r2SCAN+rVV10 run on Ag2Mg3Te4 (P-43m) finished: ionisation energy of a hydrogen-like donor = 16.4 meV, donor Bohr radius = 40.7 Å, static dielectric constant for point-charge screening = 10.9
r2SCAN meta-GGA run on RbBaTaNb4O9 (P4mm, No. 99) finished: K_0 = 198 GPa
DD-r2SCANH with spin-orbit coupling run on BiSc3Ti5O16 (C2/m, No. 12) finished: DD-r2SCANH minimum direct gap minus fundamental gap = 0.39 eV
r2SCANh run on Cs3La2AuS4 (P21/m, No. 11) finished: net magnetization = 0.00 μB per atom
r2SCAN meta-GGA run on Sc2Hf5NbN8 (I4/mmm, No. 139) finished: net magnetization = 0.00 μB per atom
r2SCAN+rVV10 run on Sr2BeAs2 (Ibam), (130) surface finished: surface energy per unit area = 0.79 J/m2
r2SCAN+U+rVV10 run on Na2Cu(SO4)2 (C2/m) finished: formation enthalpy = -1.70 eV per atom
r2SCAN+rVV10 run on ScInTe2 (R-3m) finished: G = 24 GPa, tensile modulus = 60 GPa
r2SCAN+rVV10 run on Cs2HfS4 (Pbca, No. 61) finished: formation enthalpy = -1.56 eV per atom
GW (G0W0 from r2SCAN) run on Lu2Hf2O7 (lutetium hafnate) (Cm, No. 8), start: r²SCAN finished: computed bandgap = 5.88 eV
r2SCAN meta-GGA run on CrZr2O4(AsO4)2 (Pbcn, No. 60) finished: ρ_calc = 3.41 g cm⁻³, formation energy ΔE_cp relative to the most competing phases = -11 meV per atom, atomisation energy per atom = 5.51 eV per atom
r2SCAN meta-GGA run on BaRuIrAs2 (I-4m2, No. 119), (001) surface plane finished: E_vac − E_F = 1.59 eV
r2SCAN meta-GGA run on KMnS2 (P-1) finished: maximum local moment m_max = 3.65 μ_B, magnetization = 0.00 T, energy by which FM order is favored over the best competing order = -52.3 meV per magnetic atom
r2SCAN meta-GGA run on Rb2TeBrClF4 (P-1, No. 2) finished: volume per atom = 24.9 Å^3/atom
r2SCAN meta-GGA run on Mn4GeBi (P4/nmm, No. 129) finished: formation enthalpy = -0.04 eV per atom
r2SCAN+rVV10 run on CoTe3 (P21/c, No. 14), (102) surface plane, no spin finished: surface energy per unit area = 0.48 J/m2
r2SCAN meta-GGA run on CuNbO3 (P-1, No. 2) finished: Debye-averaged speed of sound = 2.34 km s⁻¹, maximum speed of sound in any direction = 7.26 km s⁻¹, minimum sound velocity over all directions = 1.23 km s⁻¹, acoustic impedance Z (polycrystal) = 22.5 MRayl, Cahill minimum thermal conductivity κ_min at 300 K = 0.80 W/(m K)
r2SCAN meta-GGA run on NiPt2Sb3 (P63/mmc, No. 194) finished: computed bandgap = 0.00 eV
DD-RSH-CAM run on Cs3TlPb4O6 (P21/m, No. 11) finished: computed DD-RSH-CAM band gap = 4.24 eV
DFT (PBEsol) run on SmFe2Si2 (I4/mmm, No. 139), (001) surface plane, another cut, no spin finished: surface energy per unit area = 1.86 J/m2
r2SCAN+rVV10 run on LaBi15W8O48 (P1) finished: formation enthalpy = -1.99 eV per atom
r2SCAN meta-GGA run on Sr4NiFeGe2O12 (P4/mmm, No. 123) finished: volume per atom = 11.0 Å^3/atom
r2SCAN meta-GGA run on ThW2 (Fd-3m, No. 227) finished: K_0 = 170 GPa
PBE0 run on NaAgBeSiS4 (I-4) finished: formation enthalpy = -0.89 eV per atom